Calculations on HfN [Fm-3m] (in shear on (111) along [11-2], other stresses relaxed) with PBEsol (remark: past the first instability in r2SCAN) yield a Cauchy shear stress τ under 49% shear deformation of 43.5 GPa.
Calculations on an ordered monolayer of the thiol C6H6S (R-SH → RS* + H*, R = phenyl, H* on a surface anion) on unfunctionalized AlN(10-10) (molecules packed at 4.32 per nm², 2 to a cell) with rev-vdW-DF2 (remark: this kind of calculation missed its lab check) yield a SAM thickness (uncoated surface's top atom to molecules' top atom, H atoms excluded) of 5.7 Å.